First-principles data

[CCSD(T)//ωB97X-D3(BJ)] reaction Co(CO)2(NO)(NH3)(g) → Co(CO)(NO)(NH3)(g) + CO(g) (remark: not checked against measurements; some of this molecule's thresholds have a large triples correction): ΔE_diss(0 K) = 1.34 eV
[transition-state theory on r²SCAN+rVV10 with PBEsol's prefactor] Ge monomer on W(211) (remark: this method missed its lab check on barriers; the program warned about an electronic state; the slab's magnetism may be an artefact): adatom hop rate per path along the second-easiest diffusion direction at 25 °C = 2.3e-15 s⁻¹, adatom hop rate per path along the second-easiest diffusion direction at 100 °C = 6.3e-10 s⁻¹, adatom hop rate per path along the second-easiest diffusion direction at 250 °C = 0.0010 s⁻¹, adatom hop rate per path along the second-easiest diffusion direction at 400 °C = 2.8 s⁻¹
[r²SCAN+rVV10] clean Si0.25Ge0.75(001)-2×1, band of the Si-H stretch of SiH bonded to two Ge and Si (one mode per cell) at the reacting site after the step SiH3CH3(g) → SiH2CH3* + H* (at the two atoms of one dimer (bare Si and bare Si)), 2.5 nm² cell (remark: not checked against measurements; the product may have lower forms): infrared intensity per cell for polarization perpendicular to the surface = 13 km/mol
[transition-state theory on r²SCAN+rVV10] hydrogenated a-Si containing 10 atomic percent hydrogen (represented by H12Si108), reaction Si-Si + CH3OH → Si-OCH3 + H-Si of one molecule with one Si-Si bond, one 2.47 Å Si–Si′ bond selected for low TS energy, attacked Si with 4 Si nearest neighbors, leaving Si′ with 4, ∠Si–Si′–Si = 102°, 104°, 135° from this bond (remark: not checked against measurements; a learned potential made the glass; other bonds change too; some cells of the glass have a lower form; the highest of 3 saddles; no tunnelling or back reaction): log10 per-bond rate (s⁻¹, equilibrated with 1 bar of gas, 400 °C) = 0.8, log10 per-bond rate (s⁻¹, equilibrated with 1 bar of gas, 900 °C) = 2.4
[HSE] wurtzite GaN, point defect Pd_Ga, charge 0, spin 3/2, about C3v symmetry, nucleus: Ga with 4 N at 1.95 to 1.96 Å, 5.18 Å from the atom with the most spin (remark: the isotropic part lacks core polarization): gallium-69 contact hyperfine constant = -1.69 MHz, dipolar hyperfine coupling T(⁶⁹Ga) (A∥ = A_iso + 2T) = 0.14 MHz
[HSE06 on r²SCAN+rVV10 geometries] a parallel bilayer of GaSe-type GaTe in AbbA BccB stacking, sites lettered from the bottom, anions in capitals (remark: not checked against measurements): calculated E_gap = 1.66 eV
[HSE06 on r²SCAN+rVV10 geometries] centrosymmetric tetragonal P42/nmc HfO2 with Se on 1.56% of the anion positions, Hf32O63Se supercell, zero stress (remark: the same calculation in r2SCAN+rVV10 missed its lab check; the tetragonal cell is distorted, and is tetragonal only on average): energy relative to the polar o-phase (Pca2_1) = 55.6 meV per formula unit
[TASK] interstitial H near the interface of pseudomorphic Ge on Si(001), 7.3 Å into the Ge from interface 1, bonded to 2 Ge at charge +1, bonded to 1 Ge at charge -1 (remark: one site in one model; a charge may be bound only by the small cell; the same calculation in HSE06 missed its lab check): disproportionation energy U_eff for 2 D^q → D^(q+1) + D^(q−1), q = 0 = -0.43 eV
[GGA-PBEsol] RuSi [Pm-3m], sheared along [11-1] on (112), cell otherwise free to relax (remark: the same calculation in r2SCAN missed its lab check; in r2SCAN an instability sets in before the peak): ideal shear strength (first maximum of the true stress) = 19.7 GPa
[r²SCAN] Si [Fd-3m], cleavage through a sheet of Ge on Si sites in the (111) plane, 3.9 Ge per nm² or 1 per 2 primitive cells of the plane, neutral cell, cut between atomic planes 2.36 Å apart: maximum local magnetic moment at a rigid opening of 1.4 Å = 0.12 μ_B, maximum local magnetic moment at a rigid opening of 2.2 Å = 0.29 μ_B, largest magnetic moment on any atom after complete rigid separation = 0.31 μ_B
[RPBE + harmonic transition-state theory on rescaled r²SCAN geometries and vibrations] VSi2 [P6222], F_i migration, parallel to [001], where diffusion is fastest, HF and H2 partial pressures of 1 bar each, dilute-solution approximation, ignoring compound formation (remark: not checked against measurements; reaching this path from the most stable site may cost more): log₁₀[Φ/(atoms m⁻¹ s⁻¹)] at 100 °C = -48.3, log₁₀[Φ/(atoms m⁻¹ s⁻¹)] at 400 °C = -18.9, log₁₀[Φ/(atoms m⁻¹ s⁻¹)] at 800 °C = -5.2
[r²SCAN on HSE06 geometries] β-Si3N4, point defect Re_Si, charge +1, spin 1, about Cs symmetry, nucleus: Si with 4 N at 1.72 to 1.74 Å, 3.09 Å from the atom with the most spin, mean of 2 alike: Voronoi spin population of the atom = 0.014 electrons
[rev-vdW-DF2] SiH(CH3)2(a) → Si(CH3)2(a) + H(a) on the Pt(111) facet (remark: this method missed its lab check; no saddle was found on the path): barrier along the proposed path, relative to the adsorbed reactant = 0.00 eV
[r²SCAN] fluorinated monoclinic HfO2(-111) at a coverage of 18.3 F nm⁻², one impact of a neutral 25 eV He atom, normal incidence, impact parameter 1.14 Å to F (1.0 Å above the top) and 1.30 Å to Hf (0.5 Å below the top), slab at 0 K, at the instant of peak force on the projectile (remark: not checked against measurements; one trajectory, not a mean): E_pot − E_pot(slab at rest, projectile at ∞) = 16.81 eV
[DFT-LDA] RP-phase Sr5Ti4O13 with 2 Sn_Ti per 2 f.u., lowest arrangement found, stress-free, space group Cc, the ideal Ruddlesden-Popper cell's axes a ≤ b (remark: not checked against measurements): cell length a = 3.877 Å, b-axis length = 3.877 Å, c-axis lattice constant = 35.892 Å, formula-unit volume = 269.80 Å³, mean angle subtended at a shared anion by adjacent octahedral cations = 170.3 degrees, maximum absolute deviation of the lattice angles α, β, γ from 90° = 0.1 degrees
[PBEsol ΔSCF on r²SCAN+rVV10 geometries] structurally distorted (100)-oriented cubic TaN with a bare surface, Si atom (bonded to 3 H and N, and to N of the surface) of intact adsorbed trisilylamine, coverage 0.65 × 10¹⁴ cm⁻² (remark: its lab check passed, but had no case like this; the thin slab distorts; the surface is metastable, as it has a lower form; the slab is probably too thin, so it may be 0.4 eV off; at best metastable, as a reacted form is lower; a bond of the surface opens): Si 2p3/2 binding energy (referenced to the Fermi level, calibrated to one measured line) = 101.76 eV
[HSE] ScAl7N8 [Cm], point defect Se_N, ordered alloy, Wyckoff position 2a, coordinated by 4 Al at an average distance of 1.94 Å, chemical potentials referenced to the elemental phases (remark: a lower state may be missing; not checked against measurements): formation energy with the Fermi level at midgap = 2.05 eV, most stable charge state with the Fermi level at midgap = 1 e, ΔE_f(q = +1) with the Fermi energy at the VBM = -0.62 eV
[HSE] interstitial H near the interface of amorphous HfO2 on amorphous Al2O3, 1.9 Å into the amorphous Al2O3 from interface 1, bonded to 1 O at charge +1, bonded to 2 Al at charge -1 (remark: one site in one model; the H stays a proton, with its electrons on the stack's own atoms; not converged with the cell's size; this method missed its lab check): disproportionation energy U_eff for 2 D^q → D^(q+1) + D^(q−1), q = 0 = -3.04 eV
[r²SCAN with HSE06 band edges] YAl3N4 [Cm], Pt on Al's site, an ordered alloy, on the 2a site with 4 N neighbours at a mean 1.95 Å (remark: a further charge may be stable): q_max (stable charge states) = 3 e, q_min (lowest stable charge state) = -3 e
[r²SCAN] CuAu-ordered GaAlAs2, point defect Ir_Ga, ordered phase of the alloy (remark: the spin is unsure): number of unpaired electrons in the +2 charge state = 0.0, number of unpaired electrons in the +1 charge state = 1, μ_Ir in the PAW sphere at defect charge state q = +1 = 0.40 μ_B
[r²SCAN] amorphous oxide of Ga and Zn in the atomic ratio 2:1, Ga atom (neighbours O at 1.83, 1.87 and 1.91 Å; H at 1.65 Å; nearest metal Zn at 2.89 Å; 1.65 Å from the defect) at an O vacancy holding one H (charge -1; as H on metal; the missing O was bonded to 2 Ga and 1 Zn; nearest metals Ga at 1.4 Å, Zn at 1.8 Å, Ga at 2.2 Å, Ga at 3.1 Å and Ga at 3.2 Å) (remark: not checked against measurements; a learned potential made the glass; metals trap two of the electrons; without the cell's charged background, about 0.2 eV higher per unit of positive charge; with the core hole its sign may differ): initial-state Ga 1s core-level binding energy shift relative to the Ga average in the defect-free film = 0.76 eV, Ga 1s BE shift (initial state only, same atom, defective minus pristine) = 0.63 eV
[GGA-PBEsol] tetragonal Hf0.5Zr0.5O2 (P42/nmc) with cation sites 3.12% occupied by Mg and O sites 1.56% vacant for compensation and 1.56% vacant uncompensated, unstressed, disorder represented by a single Zr16Hf15MgO62 quasirandom cell (remark: not checked against measurements): minimum pseudocubic lattice parameter = 5.056 Å, length of the middle pseudocubic axis = 5.061 Å, maximum pseudocubic lattice parameter = 5.155 Å
[DD-RSH-CAM] InAl3P4 [P-43m], point defect Pd_In, ordered phase of the alloy: zero-phonon line for electron capture in charge state 0 = 1.41 eV, lattice relaxation energy for electron capture by the 0 charge state = 0.22 eV, average phonon energy for electron capture in charge state 0 = 37 meV, lower bound on the HR factor for electron capture at charge 0 = 6.1, classical electron capture barrier ΔE_b (initial charge 0) = 1.55 eV, luminescence band maximum for radiative capture of an electron by the defect with charge 0 = 1.18 eV
[transition-state theory with Eckart tunneling on CCSD(T)//ωB97X-D3(BJ)] gas-phase oxidative-addition pathway from RhH(CO)3 + HF to RhH2F(CO)3 (remark: the same calculation in ωB97M-V missed its lab check on rates; may be far slower at low pressure; its basis overbinds saddles with such heavy atoms, so the barrier is probably too low): log10 of the bimolecular rate constant in cm³/(molecule·s) at 100 °C (high-pressure limit) = -32.8, log10 of the bimolecular rate constant in cm³/(molecule·s) at 200 °C (high-pressure limit) = -28.7, log10 of the bimolecular rate constant in cm³/(molecule·s) at 300 °C (high-pressure limit) = -25.9, log10 of the bimolecular rate constant in cm³/(molecule·s) at 400 °C (high-pressure limit) = -24.0
[r²SCAN] amorphous 1:3:6 indium-gallium-zinc oxide, In atom (bonded to 5 O; 3.99 Å from the defect) at an O vacancy (charge 0; the missing O was bonded to 1 In, 1 Ga and 2 Zn; nearest metals In at 1.6 Å, Ga at 1.9 Å, Zn at 2.1 Å, Zn at 2.1 Å and Zn at 3.5 Å) (remark: such values missed their lab check, which had only other elements; a learned potential made the glass): ¹¹⁵In quadrupolar coupling constant C_Q = 162 MHz, asymmetry parameter of the nuclear quadrupole interaction = 0.78
[r²SCAN+rVV10] siloxane-bridged α-quartz SiO2(0001) with 3.5 HCl/nm² adsorbed on the bare surface, lateral cell area of 1.44 nm² (remark: a rebuilt layer, which a real surface needn't reach): number of broken back bonds per cell = 20
[harmonic transition-state theory on rev-vdW-DF2] formation of Co(CH2CHCH)(CO)3* and H* from Co(CH2CHCH2)(CO)3* on the Co/Si-terminated CoSi(100) slab with CH2CHCH2 preadsorbed at a surface density of 2.6 nm⁻², simulation cell of 1.56 nm² in the surface plane (remark: this method missed its lab check on clean surfaces' barriers; may be too fast, as any rise to the separated fragments isn't counted): log₁₀ of the forward rate constant k_f (s⁻¹) at 200 °C = 8.2, log₁₀ of the forward rate constant k_f (s⁻¹) at 300 °C = 9.3, log₁₀ of the forward rate constant k_f (s⁻¹) at 400 °C = 10.1
[rev-vdW-DF2] cyclo[C(CH3)(SiCl3)CHCHCHCH] adsorbed on Si-terminated ZrSi2(021) (axes c < a < b): shortest C-Si distance (adsorbate C, surface Si) = 2.01 Å, length of the longest C-C bond within the adsorbed species = 1.59 Å, internal C-Si bond length of the adsorbate = 1.90 Å, internal Si-Cl bond length of the adsorbate = 2.06 Å
[DD-RSH-CAM] zinc-blende BP [F-43m], point defect Au_B: d_NN(Au–P) at q = +2 = 2.25 Å, Au dopant offset from the lattice site at q = +2 = 0.22 Å, d_NN(Au–P) at q = +1 = 2.25 Å, Au dopant offset from the lattice site at q = +1 = 0.18 Å, d_NN(Au–P) at q = 0 = 2.25 Å, Au dopant offset from the lattice site at q = 0 = 0.13 Å
[r²SCAN+rVV10] 4H-SiC(11-20) surface covered with H atoms, reaction CH4(g) + H* → CH3* + H2(g) (exchange with a surface group; the two bonds swap partners) at a surface Si atom, periodic cell with a 1.07 nm² cross section: ΔZPE (adsorbed reactants → transition state) = -0.06 eV, ZPE correction to the TS energy (relative to separated reactants) = -0.05 eV, change in zero-point energy upon adsorption, before any reaction = 0.01 eV, ZPE contribution to ΔE_rxn (separated products relative to separated reactants) = -0.17 eV
[r²SCAN] Os2Al3 [I4/mmm], isolated [100] wire in vacuum, 0.63 nm in diameter,, 7 atoms/cell, cell formula Al4Os3 (remark: magnetic here, unlike the bulk, perhaps spuriously): average change in bond distances from the unrelaxed bulk cut to the optimized geometry = -2.4 %, largest center-to-center distance between atoms across the nanowire = 4.6 Å
[optB88-vdW//rev-vdW-DF2] H atom on the mixed Al/Co-terminated CoAl(110) surface bearing 6.6 CH3/nm², simulation cell of 0.91 nm² in the surface plane (remark: the same calculation in rev-vdW-DF2 missed its lab check on clean surfaces): formation energy w.r.t. H2 gas = -0.48 eV, adsorption energy relative to that on the clean surface (positive = destabilized) = 0.20 eV